First-principles data

formula; space group; case; method; remark; calculated band gap E_g [eV]; observed
(100)-oriented TiSc₄N₄ surface; #87; slab thickness = 7.0 Å; HISS; -; 0.0; -
TaCaNO₂; #26; -; LAK; -; 2.2; TaCaNO2 (Pnma): optical gap = 2.48 eV (powder, 298 K, approximate absorption onset, UV-Vis reflectance)
MgHfPtPd; F-43m; (110) surface, 11.4 Å film; r2SCAN+SOC; -; 0.0; -
(101)-oriented In₂Pt surface; #140; slab thickness = 6.4 Å; r²SCAN; -; 0.0; -
CsY2Br7; Cmmm; -; HSE06; -; 4.1; -
CuBiO3; P21/c; (001) surface, 8.4 Å film; r²SCAN; -; 0.8; -
(101̄0)-oriented β-Nb₂C surface; -; slab thickness = 6.2 Å; HSE06; -; 0.0; bulk NbC0.5 (alloy, orthorhombic): band gap = 0 eV (a metal, no gap)
TaZr₂Se₆; #148; free-standing 2D crystal, 1-layer; HSE06+D3(BJ); -; 0.0; -
Sn₃VSSe₇; #6; free-standing 2D crystal, number of layers: 2; LDA; -; 0.0; -
ZnSc₂; #139; -; HSE06; -; 0.0; -
Ca2SnTe3; P-3m1; (11-20) surface, 11.1 Å film; LDA; -; 0.7; -
(110)-oriented Al₄CuIr₃ surface; #123; slab thickness = 4.2 Å; HSE06; -; 0.0; -
Pb2CdTe3; Immm; (001) surface, 13.2 Å film; HISS; -; 1.2; -
CaBa₂B₂S₆; #12; -; HSE06; -; 3.2; -
YScCu2; P4/mmm; (110) surface, 7.0 Å film; r2SCAN+SOC; -; 0.0; -
Pd₂PtLa₂; #71; -; HSE12s+SOC; -; 0.0; -
MgTiAuAg; F-43m; (110) surface, 6.8 Å film; HSE06; -; 0.0; -
TiEuO₃Cl; -; (100)-oriented film, ca. 9 Å thick; HSE06; doubtful; 2.8; -
CaRbCO₃F; #187; -; HSE06; -; 6.1; -
(100)-oriented Pt₈Co surface; #139; slab thickness = 12.4 Å; vdW-DF2; -; 0.0; -
Ni₇Ca₃Si₂; #166; -; TM; -; 0.0; -
Ir₅Nb₃Ta; #44; -; HSE06; -; 0.0; -
(100)-oriented GaIn₄NAs₄ surface; #82; slab thickness = 9.1 Å; HSE03; -; 1.3; -
ordered LaZn₀.₂₅Cd₀.₅Hg₀.₂₅Si; #5; -; PBEsol; -; 0.0; -
(100)-oriented CuIr₂O₆ surface; #136; slab thickness = 4.5 Å; r²SCAN; -; 0.0; -
(112̄0)-oriented Ge₅Si₄C surface; #160; slab thickness = 3.8 Å; HISS; -; 0.4; -
(112̄0)-oriented BiKTe₂ surface; #166; slab thickness = 4.5 Å; r2SCAN+D4; -; 1.8; -
(112̄0)-oriented NiFe₂Mn surface; #156; slab thickness = 7.3 Å; HSE06; -; 0.0; -
(001)-oriented TeSe surface; #19; slab thickness = 11.2 Å; r²SCAN; -; 0.8; bulk Se0.5Te0.5 (alloy, P3121): optical gap = 0.75 eV (approximate, nominal composition, optical absorption)
Sc2PdAg; P4/mmm; (110) surface, 11.7 Å film; HSE06; -; 0.0; -
(101̄0)-oriented Ni₅Ir surface; #189; slab thickness = 11.3 Å; HSE03; -; 0.0; -
(101)-oriented Ti₂HfGe₂ surface; #127; slab thickness = 12.2 Å; HSE06; -; 0.0; -